Simulation summary

Within WC, Mo3Al2C [P4132] (remark: doubtful: it includes the strain energy of another functional's geometry) is found to have a formation energy per atom of -0.21 eV/atom.
Within DFT (r2SCAN), Lu6Zn5Si [Cmmm] is found to have a formation energy per atom of -0.43 eV/atom.